Formula; Space group; System; Method; Remark; Result; experiment
monoclinic Zr2TiPd2Ni2As4; Pm, No. 6; -; HSEsol; -; computed band gap 0.0 eV; -
tetragonal CaSn2S3; I4/mmm, No. 139; -; DFT-r2SCAN; -; mean electron effective mass 0.12 electron masses; -
tetragonal ZrO2; P4_2/nmc, No. 137; iridium-for-zirconium substitution (IrZr), site fraction 1/16; DFT-PBEsol; -; "net spin moment of the cell 1 μB; largest spin moment on one atom 0.526 μB"; -
rhombohedral GeSb2Te4; R3m, No. 160; titanium-for-germanium substitution (TiGe), site fraction 1/7; DFT-PBEsol; doubtful: the run may have ended in a false, metastable or unconverged electronic or spin state; "computed widest gap near the Fermi level 0.350 eV; computed gap between filled and empty levels 0.000 eV"; -
(110)-oriented tetragonal Ti2CoCu surface; P4mm, No. 99; 8.6 Å thick; DFT-PBEsol; -; surface energy 2.0 J/m²; -
4H-AgI; -; -; HISS; -; "computed smallest direct gap 3.035 eV; hole mass (harmonic mean over directions) 0.734 m_e"; AgI (wurtzite, P63mc): band gap = 2.8 eV (300 K)
rhombohedral RuRh2Pd; R-3m, No. 166; -; DFT-PBEsol; -; volume 14 Å³ per atom; -
BaIn4Ge2; P42/mnm; -; DFT-r2SCAN; -; computed band gap 0.0 eV; -
BaSc4Al5; P4/mmm; Ga substituting for Al (site 3 of 3), 1 in 20; DFT-PBEsol; -; density of states within about 0.4 eV of the Fermi level 0.607 states/eV per atom; -
(100)-oriented tetragonal SrZn2GeSi surface; I4mm, No. 107; 4.3 Å thick; DFT-HSE06; doubtful: it includes the strain energy of another functional's geometry; surface energy 0.9 J/m²; -
monoclinic Bi3SbSeTe5; Pm, No. 6; -; rev-vdW-DF2; doubtful: the gap is so narrow that the bands may be crossed or inverted; computed band gap 0.1 eV; -
YbFeGe; C2/m; (010) surface, 8.2 Å film; DFT-PBEsol; -; "spin polarisation near the Fermi level -35.04 %; largest spin moment on one atom 1.787 μB"; -
trigonal Li2ReBr6; P-31m, No. 162; 2D form, 1L nanosheet; DFT-HSE06; not the ground state; computed band gap 2.8 eV; -
(0001)-oriented hexagonal YH3O3 surface; -; 8.7 Å thick; DFT (LDA); -; electron affinity 1.8 eV; -
tetragonal Nb5Te4; I4/m, No. 87; magnesium-for-niobium substitution (MgNb) (7-fold site), site fraction 1/15; DFT-PBEsol; doubtful: it relaxed to a cell whose proportions differ from the given one's by over 8%; substitution energy 0.1 eV; -
rhombohedral LaSAt; R-3m, No. 166; neutral native lanthanum interstitial (La_i), 24-site supercell; r²SCAN+D3(BJ); -; largest shift of a host atom 0.163 Å; -
SrZrSe3; Pnma; (010) surface, 7.9 Å film; DFT-HSE06; -; ionization potential 5.9 eV; -
trigonal BaLaPd2Ga2; P-3m1, No. 164; -; DFT-PBEsol; -; density of states within about 0.4 eV of the Fermi level 0.778 states/eV per atom; -
rhombohedral Mg2Fe3P; R-3m, No. 166; neutral magnesium-on-iron antisite (MgFe), 24-atom supercell, referenced to the pure elements; DFT-PBEsol; not the ground state; formation energy 1.2 eV; -
monoclinic ZrTiNi4Te6; Pm, No. 6; -; DFT (LDA); -; computed band gap 0.0 eV; -
tetragonal Mg2Ga5; I4/mmm, No. 139; neutral vacant magnesium site (VMg), 28-site supercell, μ_Mg at the Mg-rich limit; DFT-r2SCAN; doubtful; formation energy 1.0 eV; -
tetragonal SrIr2In2; I4/mmm, No. 139; germanium-for-indium substitution (GeIn), site fraction 1/10; PET-OMat-S (machine-learned potential); -; substitution energy -0.3 eV; -
cubic La4Ge3; I-43d, No. 220; bismuth-for-germanium substitution (BiGe), site fraction 1/12; SCAN; doubtful: it includes the strain energy of another functional's geometry; substitution energy -0.3 eV; -
tetragonal FrLiHgSe2; I-4m2, No. 119; -; DFT-PBEsol; -; "lattice constant a 4.379 Å; lattice constant c 14.70 Å; density 6.932 g/cm³; mean distance to the nearest neighbour 2.897 Å; mean distance from Hg to its 4 nearest neighbours 2.683 Å"; -